{"compound": "LaNiC₂", "space_group": "Amm2", "system": "r2SCAN structure, axes a < b < c", "method": "PBEsol + Boltzmann transport with a constant mean free path", "remark": "the same calculation in r2SCAN missed its lab check; a component's sign depends on the scattering that is assumed; so anisotropic that a polycrystal's value can lie far from the mean", "ordinary weak-field Hall coefficient at 295 K (negative if electron-like) (field along a) [×10⁻¹⁰ m³/C]": 2.94, "ordinary weak-field Hall coefficient at 295 K (negative if electron-like) (field along b) [×10⁻¹⁰ m³/C]": -1.63, "ordinary weak-field Hall coefficient at 295 K (negative if electron-like) (field along c) [×10⁻¹⁰ m³/C]": -1.26, "ordinary weak-field Hall coefficient at 295 K (negative if electron-like) (averaged over directions) [×10⁻¹⁰ m³/C]": 0.015}
{"compound": "free-standing monolayer phosphorene with an H adatom", "method": "HSE06", "remark": "such values missed their lab check", "transition level above valence band (+1/0) [eV]": 0.72, "transition level below conduction band (+1/0) [eV]": 0.88, "transition level relative to the vacuum level (+1/0) [eV]": -4.74, "transition level above valence band (0/-1) [eV]": 1.42, "transition level below conduction band (0/-1) [eV]": 0.17, "transition level relative to the vacuum level (0/-1) [eV]": -4.04}